First-principles data

rev-vdW-DF2 run on Hf2Ge (space group I4/mcm), Zr substituting for Hf, 1 in 16 finished: DOS near E_F (about ±0.4 eV) = 0.455 states/eV per atom
r²SCANh run on In6AlPAs6 (space group Imm2) finished: calculated maximum gap around the Fermi energy = 0.885 eV, calculated HOMO-LUMO gap = 0.885 eV
WC run on indium(I) selenide (In₂Se), film, in (001) orientation,, ~9 Å thick finished: calculated VBM–CBM gap = 0.00 eV
PBEsol run on ZrTa₂WC₄, film, in (112̄0) orientation,, ca. 8 Å thick, outermost tantalum exchanged for hafnium finished: mean nearest-neighbour (NN) spacing = 2.122 angstrom, out-of-plane distance between the outermost atoms = 6.407 angstrom, minimum distance d_min from a substitution site to any atom in the rest of the slab = 2.157 angstrom
PBEsol run on Ag₆Cu (space group R3̄), neutral Nᵢ, supercell of 28 atoms finished: DOS near E_F (about ±0.4 eV) = 0.267 states/eV per atom
PBEsol+U run on Ag₂Cr₃TaS₈ (space group P2/m) (remark: not the ground state) finished: highest spin magnetic moment among all atomic sites = 3.231 Bohr magnetons
SCAN+rVV10 run on ordered InCl₀.₆I₀.₄ (space group C2/m) finished: calculated VBM–CBM gap = 1.58 eV
PET-OMAD-S (machine-learned potential) run on alpha-BaCu₂Se₂(001) surface, d_slab = 16.0 Å finished: specific surface energy = 0.63 J/m2
HSE06 run on Sc3PdO (space group Cmcm), (110) surface, 6.4 Å film finished: DOS near E_F (about ±0.2 eV) = 0.581 states/eV per atom
PBEsol+DMFT run on Cu3Au-type VIr₃, Fe_Ir, 16.7% Fe substitution finished: max. long-lived d moment (PM state) = 1.017 Bohr magnetons, largest instantaneous d-shell moment m_inst = 2.076 Bohr magnetons
PBEsol run on VFe5Pd2 (space group I4/mmm) (remark: doubtful) finished: cell volume per atom = 12.2 Å³ per atom
r2SCAN run on V₂Ru₃Ge₂(112̄0) surface (space group R3m), d_slab = 6.2 Å finished: work function Φ = 4.56 eV